DFT results

The point defect V_{C}[0] in rhombohedral Sc2CS [R-3m] (supercell size: 28 atoms) was studied in DFT (PBEsol), where its mean density of states in a window of roughly ±0.4 eV centred on EF equals 0.210 states/eV per atom. Within DFT (r2SCAN), the point defect Cu_{Sc}[0] in tetragonal Mg-Sc-Cu compound Mg2ScCu [P4mm] (supercell size: 32 atoms) is found to have a mean density of states in a window of roughly ±0.4 eV centred on EF of 0.530 states/eV per atom. Al substituting for In in Ni3InN [Pm-3m] (1 in 8) was studied in rev-vdW-DF2, where its mean density of states in a window of roughly ±0.4 eV centred on EF equals 0.442 states/eV per atom. The point defect V_{N}[0] (next to 4 Hf and 2 Nb) in monoclinic Hf4NbC2N3 [C2/m] (supercell size: 30 atoms) was studied in DFT (r2SCAN), where its mean density of states in a window of roughly ±0.4 eV centred on EF equals 0.294 states/eV per atom. Within DFT (r2SCAN), Ag2NiCr2Se6 [C2/m] is found to have a mean density of states in a window of roughly ±0.4 eV centred on EF of 0.265 states/eV per atom and a max. atomic spin moment ms of 2.982 μ_B. A neutral La vacancy (site 2 of 5) in MgLa14Bi [P4/mmm] (32-atom cell) was studied in mBEEF, where its mean density of states in a window of roughly ±0.4 eV centred on EF equals 1.428 states/eV per atom. orthorhombic Nb-W-Ir compound Nb6WIr [Amm2] was studied in DFT-LDA, where its mean density of states in a window of roughly ±0.4 eV centred on EF equals 0.711 states/eV per atom. orthorhombic La2Pt2Si3Ge [Amm2] was studied in DFT (r2SCAN), where its mean density of states in a window of roughly ±0.4 eV centred on EF equals 0.333 states/eV per atom, its Voigt–Reuss–Hill shear modulus equals 60.71 GPa, its Hill-averaged Young's modulus equals 155.7 GPa, its mixing energy relative to LaPtGe2 and LaPtSi2 in the Cmcm structure equals -23.62 meV/atom, its polycrystalline Poisson's ratio ν (Hill average) equals 0.282 and its longitudinal sound velocity vl (polycrystalline) equals 4.838 km s⁻¹. Au4MgIn7 [Amm2] (middle pair) was studied in DFT (PBEsol), where its mean density of states in a window of roughly ±0.4 eV centred on EF equals 0.325 states/eV per atom and its energy change ΔE on forming the pair from isolated defects equals -0.023 eV. The point defect H_{i}[0] in monoclinic TaMoS2Te2 [Pm] (supercell size: 24 atoms) was studied in r2SCAN+rVV10 (remark: doubtful: the average over energy may be far from the value at the Fermi level itself, and can even change the other way), where its mean density of states in a window of roughly ±0.4 eV centred on EF equals 0.462 states/eV per atom. Within rev-vdW-DF2, Y substituting for Sr in SrCa2Cu2 [P4/mbm] (1 in 6) is found to have a mean density of states in a window of roughly ±0.4 eV centred on EF of 0.703 states/eV per atom. Within EV93, the point defect Cd_{Al} in tetragonal La-Y-Al compound LaYAl2 [P4/mmm] (1 out of 16) is found to have a mean density of states in a window of roughly ±0.4 eV centred on EF of 0.529 states/eV per atom. A neutral Pt-on-Pd antisite in CaPt3PdB [P6/mmm] (36-atom cell) was studied in DFT (r2SCAN), where its mean density of states in a window of roughly ±0.4 eV centred on EF equals 0.415 states/eV per atom. monoclinic palladium platinum telluride (Pd8PtTe6) [Pm] (middle dopant–dopant configuration) was studied in optB86b-vdW, where its mean density of states in a window of roughly ±0.4 eV centred on EF equals 0.547 states/eV per atom. The point defect Si_{i}[0] in monoclinic manganese aluminum silicide (Mn2Al3Si2) [Cm] (supercell size: 35 atoms) was studied in DFT (r2SCAN) (remark: doubtful: a label or description may not fit the structure that was computed), where its mean density of states in a window of roughly ±0.4 eV centred on EF equals 0.257 states/eV per atom, its total spin magnetic moment of the cell equals 0.000 μ_B and its max. atomic spin moment ms equals 0.000 μ_B. Within hybrid DFT (HSE06), the point defect Co_{Ir} in cubic calcium iridium phosphide (CaIrP) [P2_13] (1 out of 8) is found to have a mean density of states in a window of roughly ±0.4 eV centred on EF of 0.187 states/eV per atom.